rev-vdW-DF2 predicts that In3B3N4P2 (space group P3m1) (on the lattice of Ga3B3N4P2) has a calculated electronic band gap of 0.0 eV.

DFT (r2SCAN) predicts that monoclinic silver(I) carbonate (+0.75% uniaxial strain along [100]) has an average electron effective mass of 0.72 m_0.

DFT (r2SCAN) predicts that Al5GeIr4 (space group Cmmm) has a density of 11.50 g/cm³, a nearest-neighbor distance averaged over all atoms of 2.597 Å, a unit-cell parameter a of 4.537 Å, a lattice parameter b of 13.69 Å, a lattice parameter c of 4.540 Å and a ⟨d_NN⟩ (Ir site, 14-fold coordination) of 2.828 Å.

rev-vdW-DF2 predicts that Ga2In2SSe3 (space group Pm) (-2.4% biaxial strain in the (001) plane) has a calculated electronic band gap of 0.9 eV.

PET-OMat-S (machine-learned potential) predicts that NaLiNb2Te4 (space group P-3m1) (on the lattice of NaLiNb2Se4) has a G_VRH of 48.41 GPa, a Hill Young's modulus E_H of 128.7 GPa, an elastic modulus C11 of 173.1 GPa, an elastic modulus C12 of 102.2 GPa, an elastic modulus C13 of 104.5 GPa and an elastic modulus C33 of 165.4 GPa.

PBEsol+DMFT gives AlNiPtRu (space group F-43m) a largest lasting magnetic moment of any d shell in the paramagnetic regime of 0.400 Bohr magnetons, a max. d-shell μ_inst of 1.534 Bohr magnetons and a quasiparticle mass enhancement factor m*/m_b of 1.379.

DFT (PBEsol) gives Cu7Ni2 (space group P-31m) a softest optical mode frequency at q = 0 (negative if unstable) of 108.6 cm^-1.

vdW-DF-cx predicts that CuRuAl2 (space group P4/mmm) has a density of states N(E) averaged over approximately E_F ± 0.4 eV of 0.436 states/eV per atom.

rVV10 predicts that C13H9NSe (space group P212121) (at 2 GPa) has a softest optical mode frequency at q = 0 (negative if unstable) of 28.74 cm^-1.

HSE06+D3 gives CHI3 (space group P63) (at 8 GPa) a unit-cell parameter a of 6.208 Å, a lattice parameter c of 6.438 Å, a density of 6.086 g/cm³, a nearest-neighbor distance averaged over all atoms of 1.692 Å and a mean first-shell distance ⟨R⟩ for the I site of 2.097 Å.

rev-vdW-DF2 predicts that Cu3In3Pd2 (space group P-62m) has a density of states N(E) averaged over approximately E_F ± 0.2 eV of 0.234 states/eV per atom.

DFT (r2SCAN) gives CuInNi4 (space group F-43m) a bulk modulus B_0 of 176 GPa.

LAK predicts that HfTi3Ge4 (space group Pmmm) (+2.25% shear strain between [100] and [010]) has a density of states N(E) averaged over approximately E_F ± 0.2 eV of 0.438 states/eV per atom.

hybrid DFT (HSE06) gives CaZnCdSeO6 (space group R3) a density of 5.641 g/cm³, a nearest-neighbor distance averaged over all atoms of 1.908 Å, a unit-cell parameter a of 5.459 Å, a lattice parameter c of 13.44 Å and a ⟨d_NN⟩ (Se site, 6-fold coordination) of 1.798 Å.

rev-vdW-DF2 predicts that HfSe2SnTe2 (space group P3m1) (at 1.5 GPa) has a volume of 27 Å³ per atom.

HISS gives C10F8 (space group P21/c) a calculated electronic band gap of 4.3 eV.